First-principles data

monoclinic GdWO4Cl in C2/m by GGA-PBEsol → maximum site-projected spin moment 6.875 μ_B
rhombohedral SrCrF6 in R-3m, (11-20) surface plane, thickness t = 10.7 Å by MS0 → net spin moment 0.25 μ_B/atom